Calculated properties

matlockite-type SrClF [P4/nmm] by r²SCAN with HSE06 band edges (remark: only lower bounds) → p-type Fermi-level pinning energy relative to the valence band maximum 0.56 eV, n-type doping limit (E_CBM − EF) 0.09 eV
(011) monoclinic Ag2VO8P2 surface [#14], top layer a half layer of O, then a half layer of O and Ag2O by r²SCAN+U → mean in-plane tensile surface stress 0.3 N/m
rutile titanium dioxide, diffusion of the Ta_Ti-V_Ti complex, triply negative by r²SCAN → migration barrier height along [0 0 1] 2.09 eV, max. ETS over solute jumps 2.09 eV, three-dimensional diffusion barrier (upper limit) 2.87 eV
half-Heusler hafnium nickel tin [#216], nitrogen atom occupying a tin lattice site by r²SCAN with HSE06 band edges (remark: further charges may be stable) → (+1/0) level relative to the valence band maximum 0.04 eV, (+1/0) level's depth below the conduction band minimum 0.43 eV, (0/-1) level relative to the valence band maximum 0.21 eV, (0/-1) level's depth below the conduction band minimum 0.25 eV
orthorhombic HgCuSeBr [#51], fluorine atom occupying a selenium lattice site by r²SCAN+rVV10 with HSE06 band edges → (+1/0) level relative to the valence band maximum 0.29 eV, (+1/0) level's depth below the conduction band minimum 1.52 eV, (0/-1) level relative to the valence band maximum 0.88 eV, (0/-1) level's depth below the conduction band minimum 0.94 eV
LuBiO3 [C2/c], Cl on O's site, site 8f at 0.17 0.46 0.37, in the growth that favours it most by r²SCAN with HSE06 band edges → midgap formation energy 1.65 eV
orthorhombic Li2OHI [#62], lithium self-interstitial, at the allowed chemical potentials that minimize its formation energy by r²SCAN with HSE06 band edges (remark: further charges may be stable) → formation energy E_f of the defect with charge +1 for a Fermi level at the top of the valence band -1.88 eV, formation energy E_f of the defect with charge -1 for a Fermi level at the top of the valence band 8.68 eV
B4 zinc oxide by r²SCAN → computed electronic band gap 1.2 eV [experimental value: band gap 3.2 eV (bulk)]
monoclinic zirconia, complex of a calcium atom occupying a zirconium lattice site and a chlorine atom occupying an oxygen lattice site by HSE (remark: the host may rearrange around Ca_Zr–Cl_O(+1); the host may rearrange around Ca_Zr(0)) → binding energy of the complex for Ca_Zr⁰ + Cl_O⁺¹ → (Ca_Zr–Cl_O)⁺¹ (energy released on pairing) 0.87 eV
(001) tetragonal Sn2Ag2Sr surface [#139], top layer a half layer of Sr, then Sn by r²SCAN → Δz of surface Sr (positive away from the slab center) -0.56 Å
Ba2Mg(BO3)2 [R-3m], (01-18) surface, ending in 2 O over B by r²SCAN → Δz of surface O (positive away from the slab center) -0.36 Å
In8IrO8 [Fm-3m], (111) surface, ending in 3 O over 4 In by r²SCAN → mean in-plane tensile surface stress 1.5 N/m
orthorhombic BeZn2O3 [#44], fluorine atom occupying an oxygen lattice site, crystallographic site 2b, atomic coordinates (0, 0.5, 0.3) by HSE → (+1/0) level relative to the valence band maximum 3.52 eV, (+1/0) level's depth below the conduction band minimum 0.06 eV
(110) cubic AgLi2Sb surface [#216], top layer AgLi2Sb, then AgLi2Sb, from the bulk band edges by r²SCAN → valence band maximum below the vacuum level 3.7 eV
SrAgP [P63/mmc], Ag on Sr's site, in the growth that favours it most by r²SCAN with HSE06 band edges (remark: further charges may be stable) → formation energy E_f of the defect with charge -1 for a Fermi level at the top of the valence band 1.12 eV, formation energy E_f of the defect with charge -3 for a Fermi level at the top of the valence band 3.17 eV
CuInSe2 [P-4m2], (100) surface, ending in half a plane of InSe over CuSe by r²SCAN+rVV10 → surface energy per unit area 0.6 J m-2
orthorhombic zinc germanium nitride, nitrogen monovacancy, 4a (0.1, 0.14, 0.39) by r²SCAN with HSE06 band edges (remark: further charges may be stable) → (+3/+1) level relative to the valence band maximum 0.20 eV, (+3/+1) level's depth below the conduction band minimum 3.05 eV, (+1/0) level relative to the valence band maximum 2.63 eV, (+1/0) level's depth below the conduction band minimum 0.62 eV, (0/-1) level relative to the valence band maximum 3.07 eV, (0/-1) level's depth below the conduction band minimum 0.18 eV
B6P [R-3m], B vacancy, site 18h at 0.1 0.9 0.38, in the growth that favours it most by r²SCAN with HSE06 band edges → formation energy E_f of the defect with charge +2 for a Fermi level at the top of the valence band 3.59 eV, formation energy E_f of the defect with charge +1 for a Fermi level at the top of the valence band 3.63 eV, formation energy E_f of the defect with charge 0 for a Fermi level at the top of the valence band 4.74 eV, formation energy E_f of the defect with charge -1 for a Fermi level at the top of the valence band 6.64 eV, formation energy E_f of the defect with charge -2 for a Fermi level at the top of the valence band 9.66 eV
(101) B19 PtV surface, top layer V, then Pt by r²SCAN → Δz of surface V (positive away from the slab center) -0.18 Å
(110) orthorhombic CoCl2·H2O surface [#33], top layer H, then H and O and, on the other side, top layer Cl, then H by r²SCAN+U+rVV10 → surface energy averaged over both terminations 0.33 J m-2, occupied surface-state energy relative to the VBM 0.86 eV, empty surface state depth below EC 0.48 eV, mean tensile surface stress τ (in-plane average) 0.1 N/m
diamond-cubic carbon, diffusion of the O_C-V_C complex, singly negative, unpaired electrons: 3 by r²SCAN (remark: The lowest form's or the saddle's largest moves, in the smaller cell and then in HSE06, add up to over 0.8 Å, so HSE06's value is less sure; If the spin changes on the way, to 1 unpaired electrons, the barrier in r2SCAN could be as low as 4.81 eV; If the spin changes on the way, to 1 unpaired electrons, the barrier in HSE06 could be as low as 5.16 eV) → barrier to long-range migration in three dimensions 5.07 eV, max. ETS over solute jumps 5.07 eV
(100) monoclinic Ba3NF3 surface [#11], top layer F, then Ba by r²SCAN → surface energy per unit area 0.3 J m-2
(100) tetragonal lanthanum fluorosulfide surface [#129], top layer LaSF, then LaSF by r²SCAN → mean in-plane tensile surface stress 0.3 N/m
(10-14) rhombohedral Ga2CaAs2O7 surface [#155], top layer O, then Ga, O and O by r²SCAN → occupied surface-state energy relative to the VBM 0.47 eV, empty surface state depth below EC 0.65 eV, mean in-plane tensile surface stress -0.4 N/m